Crystal & System & Method & Remark & Zn 2p core-level binding energy shift relative to the Zn average in the defect-free film [eV] \\
\hline
glassy InGaZnO$_4$ & Zn atom (neighbours O at 1.91, 1.93, 1.96 and 2.03 Å; nearest metal Ga at 2.92 Å), defect-free quenched configuration #3 & HSE06 ΔSCF on r²SCAN geometries & not checked against measurements; a learned potential made the glass & -0.42 \\